Calculated properties

Within r²SCAN, the (10-10) surface of YCuPb intermetallic (No. 186) (film 3.9 angstroms in thickness) is found to have an average nearest-neighbor distance of 2.717 Å, a distance between the top and bottom atomic planes of the slab of 2.809 Å and a shortest interatomic distance of 2.605 Å.